{"compound": "LaNi5Ge3", "space_group": "Cmcm, No. 63", "method": "r2SCAN", "shear modulus [GPa]": 53, "Young modulus [GPa]": 142}
{"compound": "Cu2CdGeSeS3", "space_group": "Cm, No. 8", "method": "r2SCAN", "bulk modulus K [GPa]": 74}
{"compound": "Pd3Te", "space_group": "I-4, No. 82", "method": "r2SCAN", "theoretical density [g/cc]": 10.66, "energy relative to the most stable decomposition products [meV per atom]": 35, "cohesive energy E_c [eV per atom]": 3.88, "DOS at the Fermi level [per eV per atom]": 0.35}
{"compound": "RbInTe", "space_group": "Cmcm, No. 63", "method": "r2SCAN+rVV10", "theoretical density [g/cc]": 4.71, "energy relative to the most stable decomposition products [meV per atom]": 9, "cohesive energy E_c [eV per atom]": 2.82}